Simulation summary

## Mg2CdZnS2O2 in Pm
HSE06@PBE results
calculated widest gap in the density of states around EF: 2.433 eV
calculated energy gap between occupied and unoccupied states: 2.433 eV

## InN (indium nitride)
PBE+D4 results
calculated widest gap in the density of states around EF: 0.204 eV
calculated energy gap between occupied and unoccupied states: 0.000 eV
observed: band gap = 0.7 eV (approximate)

## Al3P2As in P1, No. 1, neutral aluminum self-interstitial (Al_i), supercell of 24 atoms
HSE06+D3(BJ) results
calculated widest gap in the density of states around EF: 0.982 eV
calculated energy gap between occupied and unoccupied states: 0.000 eV

## RbCOF3 in P21/c, No. 14, substitutional nitrogen on the oxygen site (N_O), 1 out of 4
PBEsol results
calculated widest gap in the density of states around EF: 3.930 eV
calculated energy gap between occupied and unoccupied states: 0.631 eV